Calculated properties

Crystal & Space group & System & Functional & Result & measured \\
\hline
Co$_2$ScC & P6$_2$22 & pressurized to 7.5 GPa & mBEEF & density of states within about 0.4 eV of the Fermi level 0.763 states/eV per atom & - \\
ZnGeO$_3$ ilmenite & - & sheared by +4.5% between the [1-100] and [0001] axes & DFT-HSE06 & calculated band gap 4.39 eV & - \\
SnCdAg$_2$Se$_2$Te$_2$ & C2 & - & DFT-PBEsol & energy relative to the Fmm2 order -5.100 meV/atom & - \\
GaCu$_6$ & R-3m & lattice parameters set to Cu$_6$Pb values & DFT-r2SCAN & density of states within about 0.2 eV of the Fermi level 0.326 states/eV per atom; elastic constant C11 142.8 GPa; elastic constant C12 63.55 GPa; elastic constant C13 32.13 GPa; elastic constant C33 14.87 GPa; elastic constant C44 21.15 GPa & - \\
Al$_3$GaP$_4$ & Pmm2 & biaxially strained by +0.75% in the (100) plane & GAM & static permittivity 10.3 & - \\
Ni$_2$PtFe & P4/mmm & - & DFT-PBEsol & net moment 1.16 μB per atom & - \\
Au3PS4 & P-43m & - & vdW-DF-cx & volume 21.2 Å³ per atom & - \\
Al$_3$AgNi & Cm & - & DFT-PBEsol & energy of formation -0.22 eV per atom & - \\
hcp Al & P63/mmc & - & HSE12s & calculated band gap 0.00 eV & Al (phase not stated): band gap = 0 eV (a metal, no gap) \\
Bi2RuTiO6 & R-3m & at 6 GPa & DFT-PBEsol & volume 11.9 Å³ per atom & - \\
W$_3$Ta$_2$N$_5$ & Amm2 & - & DFT-r2SCAN & energy of formation -0.64 eV per atom & - \\
ScP & P-6m2 & - & DFT-PBEsol & density of states within about 0.2 eV of the Fermi level 0.166 states/eV per atom; mean Fermi velocity 4.225 10⁵ m/s; energy relative to the NiAs type structure 203.4 meV/atom & - \\